According to r2SCAN+rVV10, PbCdSe$_{2}$ (space group R$\bar{3}$m) (remark: the crystal is unstable) has an energy released on O$_{2}$ uptake of 3.08 eV per molecule. According to DFT (r2SCAN), Ti$_{2}$Os$_{4}$GeAs (space group P4/mmm) has a shear modulus G of 104 GPa and a Young's modulus E of 274 GPa.